Within r²SCAN+rVV10, Pt substituting for Au in AuCu [R-3m] (1 in 16) is found to have a substitution energy of -0.4 eV. Within MACE-MPA-0 (machine-learned potential), Mn substituting for Co (next to 6 Co, 2 Ni and 4 Pd) in Co3PdNi4 [Pmm2] (1 in 12) is found to have a substitution energy of -0.1 eV.